Computed values

compound & system & functional & remark & result \\
\hline
N$_2$H$_4$* + F* → NH$_2$NH* + HF* on Mo(110) (7.1 F/nm² precoverage) & 1.12 nm² cell & RPBE//rev-vdW-DF2 & the layer rearranges into a higher form than its reference, and a lower one may exist; an adsorbed state may be short-lived & activation barrier for the back reaction starting from separately adsorbed products 0.37 eV \\
dissociation of Al(CH$_3$)$_2$Cl* into Al(CH$_3$)$_2$* and Cl* on the Al-terminated θ-CuAl$_2$(001) surface precovered with 21.9 Cu atoms/nm² & 1.46 nm² cell & rev-vdW-DF2 & this method missed its lab check on clean surfaces' barriers; the surface itself rearranges; the layer rearranges into a lower form than its reference; an adsorbed state may be short-lived; the layer has a lower arrangement that the search missed; the barrier may be too high, as the path starts above the reactants' lowest state; counts from the reactant's rearranged layer; the top may be too high, as its layer is in a higher form than the reactant's; the layer is metastable & activation barrier for the back reaction starting from separately adsorbed products 0.88 eV \\
reaction CH* → C* + H* on Al/Sc-terminated Al3Sc(111) precovered with 14.6 N per nm² & 1.16 nm² cell & rev-vdW-DF2 & this method missed its lab check on clean surfaces' barriers; the surface itself rearranges; the layer rearranges into a higher form than its reference, and a lower one may exist; the layer rearranges into a lower form than its reference; the layer has a lower arrangement that the search missed; the barrier may be too high, as the path starts above the reactants' lowest state; counts from the reactant's rearranged layer; may include a further rebuilding of the surface & activation barrier for the back reaction starting from separately adsorbed products 2.85 eV \\
N$_2$(a) → 2 N(a) over Ir(211) predosed with F to 11.0 atoms/nm² & 1.09 nm² cell & RPBE//rev-vdW-DF2 & the layer rearranges into a higher form than its reference, and a lower one may exist; the barrier may be too high, as the path starts above the reactants' lowest state & activation barrier for the back reaction starting from separately adsorbed products 0.62 eV \\
RuF4* dissociation into RuF3* and F* on Al-terminated RuAl(100) with 7.4 preadsorbed C atoms per nm² & 1.07 nm² cell & rev-vdW-DF2 & this method missed its lab check on clean surfaces' barriers; the surface itself rearranges; the layer rearranges into a lower form than its reference; the layer has a lower arrangement that the search missed; the search may have missed a lower arrangement of the layer; further bonds break past the saddle & activation barrier for the back reaction starting from separately adsorbed products 0.70 eV \\
reaction NH3* + F* → NH2* + HF* on Rh(111) precovered with 6.0 N per nm² & 1.01 nm² cell & r²SCAN+rVV10//rev-vdW-DF2 & the same calculation in rev-vdW-DF2 missed its lab check on clean surfaces' barriers; the layer rearranges into a lower form than its reference; the layer has a lower arrangement that the search missed; the slab's lower magnetic state isn't used & activation barrier for the back reaction starting from separately adsorbed products 0.40 eV \\
hydrogen loss from adsorbed SiH$_2$Cl$_2$ (SiH$_2$Cl$_2$* → SiHCl$_2$* + H*) on the Si-terminated C54-TiSi$_2$(111) slab carrying 3.7 preadsorbed N(CH$_3$)$_2$/nm² & 1.36 nm² cell & optB88-vdW//rev-vdW-DF2 & the same calculation in rev-vdW-DF2 missed its lab check on clean surfaces' barriers; the layer rearranges into a higher form than its reference, and a lower one may exist & activation barrier for the back reaction starting from separately adsorbed products 0.92 eV; E$_{TS}$ relative to the gas-phase reactant 0.02 eV \\
reaction SiH3Cl* → SiH3* + Cl* on Si-terminated NiSi2(111) precovered with 3.3 (EtCp) per nm² & 1.54 nm² cell & RPBE//rev-vdW-DF2 & the layer rearranges into a lower form than its reference; the layer has a lower arrangement that the search missed; the barrier may be too high, as the path starts above the reactants' lowest state; the surface itself rearranges; the search may have missed a lower arrangement of the layer & activation barrier for the back reaction starting from separately adsorbed products 1.22 eV \\
dissociation of adsorbed HCOOH into adsorbed CHOH and O on Ru(0001) with 1.3 preadsorbed ethylbenzene molecules per nm² & 1.59 nm² cell, PhEt: ethylbenzene & rev-vdW-DF2 & this method missed its lab check on clean surfaces' barriers; an adsorbed state may be short-lived & activation barrier for the back reaction starting from separately adsorbed products 0.99 eV \\
elementary step CHC* → C2* + H* on CoSi(100) (Co/Si termination, Si precoverage 13.7 nm⁻²) & 1.17 nm² cell & rev-vdW-DF2 & this method missed its lab check on clean surfaces' barriers; the surface itself rearranges; the layer rearranges into a higher form than its reference, and a lower one may exist & activation barrier for the back reaction starting from separately adsorbed products 1.32 eV \\
WSi$_2$(112) surface reaction WCl$_5$* → WCl$_4$* + Cl* (tetragonal structure, Si-terminated slab, 14.5 at./nm² of preadsorbed Si) & 1.24 nm² cell & optB88-vdW//rev-vdW-DF2 & the same calculation in rev-vdW-DF2 missed its lab check on clean surfaces' barriers; the surface itself rearranges; an adsorbed state may be short-lived; the search may have missed a lower arrangement of the layer & activation barrier for the back reaction starting from separately adsorbed products 1.26 eV \\
reaction HI* → H* + I* on Al/Ni-terminated NiAl(110) precovered with 10.7 O per nm² & 0.94 nm² cell & r²SCAN+rVV10//rev-vdW-DF2 & the same calculation in rev-vdW-DF2 missed its lab check on clean surfaces' barriers; the surface itself rearranges; the saddle is mainly another motion than the bond's breaking & activation barrier for the back reaction starting from separately adsorbed products 1.96 eV \\
MoSi$_2$(112) surface reaction SiI$_4$* → SiI$_3$* + I* (tetragonal structure, Si-terminated slab, 7.3 at./nm² of preadsorbed Si) & 1.24 nm² cell & r²SCAN+rVV10//rev-vdW-DF2 & the same calculation in rev-vdW-DF2 missed its lab check on clean surfaces' barriers; the surface itself rearranges; the layer rearranges into a lower form than its reference; the search may have missed a lower arrangement of the layer & activation barrier for the back reaction starting from separately adsorbed products 2.12 eV \\